Simulation summary

CrPrSrO$_{4}$ (space group I4mm) by r²SCAN -> formation enthalpy -3.12 eV/atom
ordered Hf$_{0.5}$Ti$_{0.5}$Mo (space group Fm$\bar{3}$m) by r²SCAN -> formation enthalpy 0.05 eV/atom
LaYCd2In2 (space group P3m1) by GGA-PBEsol -> formation enthalpy -0.52 eV/atom
Au3InBi2 (space group P3m1) by r²SCAN -> formation enthalpy -0.06 eV/atom
Zn$_{2}$Li$_{2}$O$_{3}$ (space group C2/m) by r²SCAN -> formation enthalpy -1.70 eV/atom
AgAt (space group Fm$\bar{3}$m) by r²SCAN+rVV10 -> formation enthalpy -0.12 eV/atom
CoRbCsH$_{5}$ (space group Ama2) by r²SCAN -> formation enthalpy -0.19 eV/atom
AlPdLiSi (space group F$\bar{4}$3m) by GGA-PBE -> formation enthalpy -0.44 eV/atom
D023-Ga$_{3}$Zr (space group I4/mmm) by r²SCAN -> formation enthalpy -0.52 eV/atom
Be7SiN6 (space group Pmn21) by GGA-PBEsol -> formation enthalpy -1.17 eV/atom
SnSiO4 (space group P2/c) by r²SCAN -> formation enthalpy -2.30 eV/atom
Li5Pb (space group P-3m1) by r²SCAN -> formation enthalpy -0.28 eV/atom
In$_{2}$ReZr$_{3}$ (space group P4/mmm) by r²SCAN -> formation enthalpy -0.37 eV/atom
scheelite-type YVO4 (space group I41/a) by r²SCAN+rVV10 -> formation enthalpy -3.33 eV/atom
ReBe4Ge (space group F-43m) by GGA-PBEsol -> formation enthalpy -0.04 eV/atom
Nb2O2Cl3F (space group C2) by r²SCAN+rVV10 -> formation enthalpy -2.36 eV/atom
SnS (space group P2$_{1}$3) by r²SCAN -> formation enthalpy -0.45 eV/atom [measured: SnS (Pnma): formation enthalpy -100 kJ/mol (298 K)]
VNbB$_{4}$ (space group Immm) by r²SCAN -> formation enthalpy -0.73 eV/atom
Rh$_{4}$CaSi$_{6}$ (space group P$\bar{6}$m2) by r²SCAN -> formation enthalpy -0.67 eV/atom
LiHCl2 (space group R-3m) by r²SCAN -> formation enthalpy -1.29 eV/atom
BeBa$_{2}$Cl$_{6}$ (space group Fm$\bar{3}$m) by r²SCAN+rVV10 -> formation enthalpy -2.49 eV/atom
RuTiGe (space group Ima2) by r²SCAN -> formation enthalpy -0.72 eV/atom
ordered Hg$_{0.5}$Zn$_{0.5}$Se$_{2}$C$_{2}$N$_{2}$ (space group I$\bar{4}$) by r²SCAN -> formation enthalpy 0.18 eV/atom
ZnNa$_{2}$SiS$_{4}$ (space group I$\bar{4}$) by r²SCAN -> formation enthalpy -1.12 eV/atom
ordered Cd$_{0.5}$Zn$_{0.5}$GeO$_{3}$ (space group C2/c) by r²SCAN -> formation enthalpy -1.70 eV/atom
Rh$_{3}$NdB$_{2}$ (space group P6/mmm) by r²SCAN+rVV10 -> formation enthalpy -0.73 eV/atom
CsLuS2 (space group R-3m) by r²SCAN -> formation enthalpy -2.08 eV/atom
InLa$_{3}$S$_{6}$ (space group Pnn2) by r²SCAN -> formation enthalpy -2.09 eV/atom
ordered NaIn$_{0.5}$Ga$_{0.5}$Te$_{2}$ (space group I$\bar{4}$) by r²SCAN+rVV10 -> formation enthalpy -0.69 eV/atom
V$_{2}$NaRb$_{3}$O$_{7}$ (space group C2/m) by r²SCAN -> formation enthalpy -2.46 eV/atom
TlGe$_{2}$SbSe$_{6}$ (space group P1) by GGA-PBEsol -> formation enthalpy -0.24 eV/atom
Si$_{3}$B$_{4}$O$_{12}$ (space group I$\bar{4}$3d) by r²SCAN+rVV10 -> formation enthalpy -2.76 eV/atom